First-principles data

According to DFT-r2SCAN, the (110) face of Ga2GeTe (space group I-42d) (4.2 Å slab) has a theoretical band gap of 1.39 eV. At the DFT-r2SCAN level, Ba3Mg6Cu2AgIn3 (space group Fmm2) shows a theoretical band gap of 0.00 eV. At the vdW-DF2 level, Sc5SiS5 (space group C2/m) shows a theoretical band gap of 0.00 eV. At the HSE12 level, the (010) face of KCl2 (space group C2/m) (4.3 Å slab) shows a theoretical band gap of 4.71 eV. According to BLYP, Ba2IrGa (space group R3m) has a theoretical band gap of 0.00 eV. At the DFT-r2SCAN level, a (010) film of CsRbTlBi (~9 Å thick, indexed on the ordered crystal's axes, outermost Rb replaced by K) (remark: doubtful: the gap is so narrow that the bands may be crossed or inverted) shows a theoretical band gap of 0.11 eV. At the DFT-HSE06 level, Ti5S4 (space group I4/m) shows a theoretical band gap of 0.00 eV. According to DFT-HSE06, the (010) surface of HfZr4CN4 (space group Imm2) (9.1 Å film) has a theoretical band gap of 0.00 eV.